Computed values

O$_2$Si in I4$_1$/amd, #141, +1% [100] uniaxial strain, lateral dimensions fixed by DFT-PBEsol → mean clamped-ion dielectric constant 1.888, polarization-averaged long-wavelength refractive index 1.374; vs experiment: unstrained O2Si (amorphous): electronic permittivity = 2.13 (293 K, square of refractive index), refractive index = 1.458 (visible)
BeHg$_3$S$_4$ in P$\bar{4}$3m, #215 by DFT-PBEsol (remark: doubtful: two programs disagree under PBEsol) → mean clamped-ion dielectric constant 10.31, polarization-averaged long-wavelength refractive index 3.211